Calculated properties

compound, method, energy relative to the starting structure [eV]
"Si: silicon with 3 Ag and 1 H added, structure fe2a3a", r2SCAN, -2.05